crystal  case  functional  remark  Ga 1s binding energy shift in the initial-state approximation, relative to the Ga mean in the pristine film [eV]  change in the atom's initial-state Ga 1s binding energy on introducing the defect [eV]
amorphous InGaZnO4 (cooled at 270 K/ps)  Ga atom (bonded to 4 O; 3.48 Å from the defect) at an O vacancy holding one H (charge -1; as H on metal; the missing O was bonded to 2 In and 2 Zn; nearest metals Zn at 1.8 Å, In at 2.1 Å, Zn at 2.1 Å, In at 2.4 Å and Ga at 3.3 Å)  r2SCAN  not checked against measurements; a learned potential made the glass; it may ionize in a larger cell; metals trap two of the electrons, and in HSE06 such forms are almost never as stable as charge +1; without the cell's charged background, about 0.2 eV higher per unit of positive charge; with the core hole its sign may differ  0.19  0.33
amorphous Ga2O3  Ga atom (bonded to 5 O; 3.81 Å from the defect) at an O vacancy (charge +2; the missing O was bonded to 3 Ga; nearest metals Ga at 2.6 Å, Ga at 2.8 Å, Ga at 2.8 Å, Ga at 3.0 Å and Ga at 3.2 Å)  r2SCAN  not checked against measurements; a learned potential made the glass; without the cell's charged background, about 0.2 eV higher per unit of positive charge; with the core hole its sign may differ  -0.14  0.10